Computed values

compound, space group, system, functional, remark, result, experiment
bare (001) face of TiSi2 in the C54 structure (Strukturbericht notation), -, "inhibitor layer of (dimethylamino)trimethylsilane (bound by SiMe3(NMe2) → SiC3H9* + C2H6N*), 1.57 nm² cell", optB88-vdW//r²SCAN+rVV10, r2SCAN+rVV10 missed its lab check on layers' densities and losses; its electronic state is in doubt; the slab has a lower form, reaction energy per added molecule (from 0.6 to 1.3 per nm²) -1.27 eV; reaction energy per added molecule (from 1.3 to 1.9 per nm²) -0.59 eV, -
aqueous-phase reaction between HF and GeH3(OH) forming H2O and GeH3F, -, "undissociated molecules at 1 mol/L in pure water, no explicit solvent", r²SCAN-D4/SMD//B3LYP-D4, checked against only a few measurements; the continuum hydrates HF too weakly, Gibbs energy of reaction at 25 °C -32.0 kJ/mol, -
Si-terminated fluorite CoSi2(111) / MnP-type NiSi(010) junction, -, "listed from the bottom up, matched at 9:4 surface cells, strained by up to 2.3%, each crystal's close-packed rows turned from the last one's by 14°", DFT (PBEsol), the same calculation in r2SCAN missed its lab check; an idealized interface, work of adhesion (between the lower CoSi2 and the upper NiSi) 2.72 J/m², -
the reaction Si2* → 2 Si* on Al/Ni-terminated NiAl(110), -, -, r²SCAN+rVV10//rev-vdW-DF2, not checked against measurements, reaction energy (each species adsorbed separately) 0.29 eV, -
clean Al(111) surface, -, "F atom (in F5W; bonded to W, and to Al of the surface; one of 2 alike) of reacted WF6 (split into F5W (on Al) and F (on Al)), coverage 0.91 per nm²", PBEsol ΔSCF on r²SCAN+rVV10 geometries, not checked against measurements; other products may be lower, "core-level F 1s binding-energy shift (relative to F bonded to W in gaseous WF6, after adding the adsorbate-free surface's work function) -4.38 eV", -
clean W(110) surface, -, "reaction MoO2Cl2 → MoO2Cl* + Cl* at a full inhibitor layer of trimethoxy(propyl)silane (bound by Si(nPr)(OMe)3 → SiC5H13O2* + CH2O* + ½ H2; 2.0 per nm²), 1.48 nm² cell, gas at 10 Pa", transition-state theory on rev-vdW-DF2//r²SCAN+rVV10, "not checked against measurements; the adsorbed precursor is ionized, so this holds only at about one per cell; the inhibitors move aside, over an unknown barrier; the product can fall back, so it assumes a further step that takes 1 s; with estimated vibrations", "log10 of the net rate per site in s⁻¹, ignoring competing reactions (250 °C) 3.5; log10 of the net rate per site in s⁻¹, ignoring competing reactions (400 °C) -0.3; log10 of the net rate per site in s⁻¹, ignoring competing reactions (550 °C) -2.8", -
the gas-phase dissociation CH3CCl3 → CCl3CH2 + H, -, "parent molecule: 1,1,1-trichloroethane", PBE0-D3(BJ)//ωB97X-D3(BJ), not checked against measurements, bond dissociation energy at 0 K 4.22 eV, -
an adatom of Ru on free-standing monolayer 2H-MoTe2, -, -, r²SCAN+rVV10, -, most stable charge with Fermi level in mid gap 0.00 e, -
monoclinic HfO2, P21/c, "interstitial Cu, in its lowest form at each charge", DFT (r2SCAN), not checked against measurements, "lowest principal value of the elastic dipole (positive if it expands the crystal) (charge -1, Fermi level at the valence band top) 7.7 eV; middle principal value of the elastic dipole (positive if it expands the crystal) (charge -1, Fermi level at the valence band top) 12.3 eV; highest principal value of the elastic dipole (positive if it expands the crystal) (charge -1, Fermi level at the valence band top) 20.3 eV", -
AlOF in the amorphous phase, -, "reaction Al(acac)* + F* + Hacac(g) → Al(acac)2* + HF(g) at a top Al atom (originally bonded to 4 F and 2 O), in a rebuilt form of the surface, 1.39 nm² cell", r²SCAN+rVV10, not checked against measurements; a state may be metastable; one site of one small amorphous model, reaction energy of the ligand's uptake 0.50 eV, -
wurtzite AlN containing 16.7 at.% yttrium relative to total cations, -, "(0001) film at +2% biaxial strain, one quasi-random Al40Y8N48 cell", DFT (PBEsol), not checked against measurements, static permittivity perpendicular to c (at fixed strain) 10.01; static permittivity along c (at fixed strain) 12.89, -
silver subfluoride (Ag2F), -, -, DFT (r2SCAN), -, lattice constant a 2.996 Å; lattice constant c 5.721 Å, a = 2.996 Å (anti-CdI2 type)
Al adatom on Al/Nb-terminated D022 Al3Nb(112), -, ideal cut, DFT (r2SCAN), not checked against measurements; uses lower magnetic states in which it wasn't relaxed, Vineyard attempt frequency (along [11-1]) 6.6 THz; magnitude of the saddle's imaginary frequency (along [11-1]) 1.8 THz, -
decomposition of chemisorbed or physisorbed BBB to surface-bound B2 and B on Al/Ir-terminated IrAl(110), -, -, RPBE//rev-vdW-DF2, -, activation barrier from the adsorbed reactant 1.11 eV, -
the reaction N2O* → NO* + N* on Co(0001), -, -, harmonic transition-state theory on r²SCAN+rVV10//rev-vdW-DF2, the same calculation in rev-vdW-DF2 missed its lab check on barriers, "log10 of the forward rate constant in s⁻¹ (200 °C) 5.6; log10 of the forward rate constant in s⁻¹ (300 °C) 6.8; log10 of the forward rate constant in s⁻¹ (400 °C) 7.7; log10 of the backward rate constant in s⁻¹ (300 °C, per site at unit coverages) -2.2; log10 of the reaction probability per collision from the gas (300 °C) -1.3", -
solid Sr(thd)2(thf)4, -, "molecular crystal, space group C2/c, 2 formula units per primitive cell", PBE0-D4//rev-vdW-DF2, the same calculation in rev-vdW-DF2 missed its lab check on differences between like compounds, static sublimation energy (no vibrations) 161.9 kJ/mol; sublimation enthalpy at 298 K (estimated as the static energy minus 2RT) 157.0 kJ/mol; D4 dispersion part of the static sublimation energy 196.1 kJ/mol, -
m-ZrO2, -, "tungsten atom occupying a zirconium lattice site, net spin 0 μB at charge +2 and 1 μB at charge +1", DFT (r2SCAN), this method missed its lab check, transition level above valence band (+2/+1) 2.37 eV; transition level below conduction band (+2/+1) 1.78 eV, -
free-standing (101) slab of tetragonal (P42/nmc) HfO2 with 6 cation layers, -, "indexed on a 3.6 × 3.6 × 5.2 Å cell, bare, doped with 2 Al for Hf and 1 O vacancy per 45 Å² cell, dopants in the second cation layer", PBEsol on r²SCAN+rVV10 geometries, the same calculation in r2SCAN+rVV10 missed its lab check; the doped film is only metastable; the doped film is only metastable with the dopants in the middle, segregation energy from the film's middle (negative if favorable) -0.514 eV per Al, -
single fluorine atom on the (0001) face of ruthenium, -, -, transition-state theory on PBEsol with r²SCAN+rVV10's prefactor, "the same calculation in r2SCAN+rVV10 missed its lab check on barriers; only a scale, as the barrier is under 3 kT", rate per path of hopping in the easiest direction (250 °C) 3.9e+11 s⁻¹; rate per path of hopping in the easiest direction (400 °C) 6.2e+11 s⁻¹, -
monoclinic (P21/c) HfO2 with Al on 6.25% of the cation sites and P on 6.25% of the cation sites, -, "stress-free, one quasi-random Hf28Al2P2O64 cell", r²SCAN+rVV10, -, mean static permittivity (at fixed strain) 16.6; lowest principal static permittivity (at fixed strain) 14.1; middle principal static permittivity (at fixed strain) 16.5; highest principal static permittivity (at fixed strain) 19.1, -
isolated neutral Ni–Y atom pair, -, "lowest electronic state found, classical scattering by the repulsive part of the potential, by centre-of-mass energy", scalar-relativistic ωB97M-V, not checked against measurements, momentum-transfer cross section (at 100 eV) 3.66 Å²; momentum-transfer cross section (at 300 eV) 2.36 Å²; momentum-transfer cross section (at 1000 eV) 1.36 Å²; momentum-transfer cross section (at 3000 eV) 0.713 Å², -
isolated neutral Fe–W atom pair, -, "lowest electronic state found, relative to the separate atoms", scalar-relativistic PBE0, "not checked against measurements; lacks spin-orbit coupling, which matters here", interaction energy (1 Å apart) 124.6 eV; interaction energy (1.1 Å apart) 72.36 eV; interaction energy (1.2 Å apart) 41.28 eV; interaction energy (1.3 Å apart) 22.86 eV; interaction energy (1.4 Å apart) 12.22 eV; interaction energy (1.5 Å apart) 6.206 eV, -
the gas-phase oxidative addition Ru(CH3)Cp(CO) + HCl → RuH(CH3)CpCl(CO), -, -, PW6B95-D3(BJ)//ωB97X-D3(BJ), "the same calculation in ωB97M-V missed its lab check on transition metals' reaction enthalpies; a species has a lower, rearranged form", reaction enthalpy at 298 K -89.6 kJ/mol, -
3R-stacked bilayer MoSe2 (AbA BcB), -, "under a vertical pressure of 1 GPa, sites lettered from the bottom, anions in capitals", optB86b-vdW, not checked against measurements, valence band maximum relative to the vacuum above -5.259 eV; conduction band minimum relative to the vacuum above -4.151 eV, -